Calculated properties

1. unsupported (001) nanosheet comprising 2 cationic layers of orthorhombic Pca21-Hf0.5Zr0.5O2, polar axis c, Hf and Zr in alternate planes, in-plane lattice relaxed, with areas as cut, bare, faces named by its polarization as cut: r2SCAN+rVV10 (remark: not checked against measurements; the film left that phase as it relaxed, and what it became depends on the search) mean cation q_Bader (cation layer 1 from the +P face) 2.60 e, mean cation q_Bader (cation layer 2 from the +P face) 2.60 e
2. vacuum-separated HfO2 (100) slab containing 3 cation layers and constructed from the monoclinic structure (space group P21/c), bare: r2SCAN+rVV10 (remark: not checked against measurements; it may have no barrier to the lower form; only metastable) average cation Bader charge in cation layer 1 (counted from the surface with the higher vacuum level) 2.58 e, average cation Bader charge in cation layer 2 (counted from the surface with the higher vacuum level) 2.64 e, average cation Bader charge in cation layer 3 (counted from the surface with the higher vacuum level) 2.58 e
3. slab model of the orthorhombic Pbcn ZrO2 (111) surface (free-standing, 5 cation layers), indexed on a 5.0 × 5.6 × 5.2 Å cell, bare: r2SCAN+rVV10 (remark: not checked against measurements; the Pbcn crystal isn't quite a minimum; it may have no barrier to the lower form; only metastable) mean Bader charge of the cations in cation layer 1, counted inward from the surface and averaged over the two faces 2.64 e, mean Bader charge of the cations in cation layer 2, counted inward from the surface and averaged over the two faces 2.69 e, mean Bader charge of the cations in cation layer 3, counted inward from the surface and averaged over the two faces 2.69 e